Computed values

Compound	Case	Method	Remark	Result
bare (010) surface of NiSi (space group Pnma, b < a and b < c)	surface Si atom (bonded to 4 Ni and Si, and to B of the adsorbate; 0.1 Å below the adsorbate-free surface's top heavy atom) beside intact adsorbed BH3, adsorbate coverage of 0.89 per nm²	r2SCAN ΔSCF on r2SCAN+rVV10 geometries	its lab check passed, but had no case like this; the thin slab distorts; the surface is metastable, as it has a lower form	Si 2p3/2 BE (vs. EF, one-point calibration to experiment) 99.97 eV; EB(Si 2p3/2) − EB(substrate Si 2p3/2) 0.40 eV; Si 2p3/2 initial-state shift vs. the substrate line 0.34 eV; final-state (screening) contribution to the Si 2p3/2 binding energy shift from the substrate line 0.06 eV
bare Cu2O(111) surface	Si atom (in C3H9Si; bonded to 3 C, and to O of the surface) of reacted SiHMe3 (split into C3H9Si (on O) and OH (with O from the slab, with no bond to the surface)), adsorbate coverage of 0.81 per nm²	r2SCAN ΔSCF on r2SCAN+rVV10 geometries	its lab check passed, but had no case like this; another termination may be more stable; the surface is metastable, as it has a lower form; includes a rearrangement of the slab; other products may be lower	binding energy Eb of the silicon 2p3/2 level with respect to the vacuum level of the surface without adsorbates (calibrated to one measured line) 106.50 eV
adsorbate-free (100) surface of Si0.5Ge0.5 with p(2×2)-ordered tilted dimers	surface Si atom (bonded to Si and 2 Ge, and to C of the adsorbate; 0.5 Å below the adsorbate-free surface's top heavy atom) beside intact adsorbed hexafluorobutadiene, adsorbate coverage of 0.82 per nm²	r2SCAN ΔSCF on r2SCAN+rVV10 geometries	its lab check passed, but had no case like this; one random arrangement of the alloy	binding energy Eb of the silicon 2p3/2 level with respect to the vacuum level of the surface without adsorbates (calibrated to one measured line) 104.33 eV; EB(Si 2p3/2) − EB(substrate Si 2p3/2) 0.12 eV; Si 2p3/2 initial-state shift vs. the substrate line -0.09 eV; final-state (screening) contribution to the Si 2p3/2 binding energy shift from the substrate line 0.21 eV
Si(100)-(2×1), with one Cl on each dimer atom	surface Si atom (bonded to Cl and 2 Si, and to C of the adsorbate; 1.8 Å below the adsorbate-free surface's top heavy atom) beside reacted HCHO (inserted into a surface Si-Si bond), coverage 0.85 per nm²	HSE06 ΔSCF on r2SCAN+rVV10 geometries	other products may be lower	binding energy Eb of the silicon 2p3/2 level with respect to the vacuum level of the surface without adsorbates (calibrated to one measured line) 105.95 eV; EB(Si 2p3/2) − EB(substrate Si 2p3/2) 0.88 eV
α-cristobalite SiO2 (101) with a trimethylsiloxy grafting density of 2.4 nm⁻² and a surface OH density of 2.4 nm⁻²	surface Si atom (bonded to H, O and 2 C, and to B of the adsorbate; 1.5 Å below the adsorbate-free surface's top heavy atom) beside reacted BH3 (turned into CH6B (with CH3 from the slab, on Si)), adsorbate coverage of 0.61 per nm²	PBEsol ΔSCF on r2SCAN+rVV10 geometries	its lab check passed, but had no case like this; one of several forms of this termination; other products may be lower	binding energy Eb of the silicon 2p3/2 level with respect to the vacuum level of the surface without adsorbates (calibrated to one measured line) 106.72 eV; EB(Si 2p3/2) − EB(substrate Si 2p3/2) -0.87 eV
bare β-Si3N4(0001)	Si atom (in C6H17N2Si; bonded to 2 C and 2 N, and to N of the surface) of reacted SiMe2(NMe2)2 (split into C6H17N2Si (on N and Si) and H (on N)), coverage 0.67 per nm²	HSE06 ΔSCF on r2SCAN+rVV10 geometries	its lab check passed, but had no case like this; the surface is metastable, as it has a lower form; other products may be lower	binding energy Eb of the silicon 2p3/2 level with respect to the vacuum level of the surface without adsorbates (calibrated to one measured line) 107.69 eV; EB(Si 2p3/2) − EB(substrate Si 2p3/2) 0.88 eV
hydroxylated m-HfO2(-111) with terminal and bridging OH coverages of 2.3 and 2.3 nm⁻²	Si atom (in SiH3; bonded to 3 H, and to 2 O of the surface) of the adsorbed product of the step O-H* + SiH3(NSi2H6) → O-SiH3* + disilazane, adsorbate coverage of 0.76 per nm²	r2SCAN ΔSCF on r2SCAN+rVV10 geometries	its lab check passed, but had no case like this; the product may have lower forms	binding energy Eb of the silicon 2p3/2 level with respect to the vacuum level of the surface without adsorbates (calibrated to one measured line) 106.24 eV
clean Ir(111) surface	Si atom (in a molecule with no bond to the surface; bonded to 3 Cl and Si; one of 2 alike) of intact adsorbed Si2Cl6, adsorbate coverage of 0.98 per nm²	PBEsol ΔSCF on r2SCAN+rVV10 geometries	its lab check passed, but had no case like this; at best metastable, as a reacted form is lower; a charge-transfer final state, so the main line may lie higher	Si 2p3/2 BE (vs. EF, one-point calibration to experiment) 102.41 eV
(2×1)-reconstructed Ge(100) surface with one Ge–SH and one Ge–H per dimer, all Ge–SH on the same side of the row	Si atom (in SiH3; bonded to 3 H, and to S of the surface) of the adsorbed product of the step S-H* + SiH3(NiPr2) → S-SiH3* + HNiPr2, adsorbate coverage of 0.78 per nm²	PBEsol ΔSCF on r2SCAN+rVV10 geometries	its lab check passed, but had no case like this; the product may have lower forms	binding energy Eb of the silicon 2p3/2 level with respect to the vacuum level of the surface without adsorbates (calibrated to one measured line) 105.61 eV
bare TiN(100) surface	Si atom (in H2ISi; bonded to 2 H and I, and to Ti of the surface) of the adsorbed product of the step SiH2I2 → SiH2I* + I*, adsorbate coverage of 0.86 per nm²	RPBE ΔSCF on r2SCAN+rVV10 geometries	its lab check passed, but had no case like this; the program warned about the relaxation's electronic state; the product may have lower forms	Si 2p3/2 BE (vs. EF, one-point calibration to experiment) 100.14 eV
clean Pt(111) surface	Si atom (in C2H6Si; bonded to 2 C, and to 2 Pt of the surface) of the adsorbed product of the step SiMe3* → SiMe2* + Me* (earlier: SiMe3(NMe2) dissociates at its bond to NMe2), adsorbate coverage of 0.94 per nm²	RPBE ΔSCF on r2SCAN+rVV10 geometries	its lab check passed, but had no case like this; the program warned about the relaxation's electronic state; the product may have lower forms	Si 2p3/2 BE (vs. EF, one-point calibration to experiment) 99.50 eV
bare C54-TiSi2(001)	surface Si atom (bonded to 2 Si and 4 Ti, and to W of the adsorbate; 0.1 Å below the adsorbate-free surface's top heavy atom) beside reacted WCl5 (split into Cl4W (on Si and Ti) and Cl (on Ti)), coverage 0.64 per nm²	r2SCAN ΔSCF on r2SCAN+rVV10 geometries	its lab check passed, but had no case like this; the thin slab distorts; the surface is metastable, as it has a lower form; other products may be lower	Si 2p3/2 BE (vs. EF, one-point calibration to experiment) 99.25 eV; EB(Si 2p3/2) − EB(substrate Si 2p3/2) 0.28 eV; Si 2p3/2 initial-state shift vs. the substrate line 0.24 eV; final-state (screening) contribution to the Si 2p3/2 binding energy shift from the substrate line 0.04 eV
clean W(110) surface	Si atom (bonded to H, and to 3 W of the surface) of intact adsorbed SiH4, adsorbate coverage of 0.88 per nm²	PBEsol ΔSCF on r2SCAN+rVV10 geometries	its lab check passed, but had no case like this; partly dissociated, with a bond stretched by over 18%; at best metastable, as a reacted form is lower	Si 2p3/2 BE (vs. EF, one-point calibration to experiment) 100.22 eV
bare 4H-SiC(11-20)	Si atom (in C4H12NSi; bonded to 2 C and N, and to C of the surface) of reacted SiMe3(NMe2) (split into C4H12NSi (on C and Si) and CH3 (on Si)), adsorbate coverage of 0.93 per nm²	r2SCAN ΔSCF on r2SCAN+rVV10 geometries	its lab check passed, but had no case like this; other products may be lower	binding energy Eb of the silicon 2p3/2 level with respect to the vacuum level of the surface without adsorbates (calibrated to one measured line) 106.82 eV; EB(Si 2p3/2) − EB(substrate Si 2p3/2) 1.28 eV; Si 2p3/2 initial-state shift vs. the substrate line 0.72 eV; final-state (screening) contribution to the Si 2p3/2 binding energy shift from the substrate line 0.56 eV
bare MgO(100) surface	Si atom (in Cl3Si; bonded to 3 Cl, and to Mg of the surface) of the adsorbed product of the step Si2Cl6 → SiCl3* + SiCl3* (SiCl3 = trichlorosilyl), adsorbate coverage of 0.71 per nm²	HSE06 ΔSCF on r2SCAN+rVV10 geometries	its lab check passed, but had no case like this; the product may have lower forms	binding energy Eb of the silicon 2p3/2 level with respect to the vacuum level of the surface without adsorbates (calibrated to one measured line) 105.82 eV
bare AlN(10-10)	Si atom (in H2ISi; bonded to 2 H and I, and to N of the surface) of reacted SiH2I2 (split into H2ISi (on Al and N) and I (on Al)), coverage 1.08 per nm²	HSE06 ΔSCF on r2SCAN+rVV10 geometries	its lab check passed, but had no case like this; other products may be lower	binding energy Eb of the silicon 2p3/2 level with respect to the vacuum level of the surface without adsorbates (calibrated to one measured line) 106.44 eV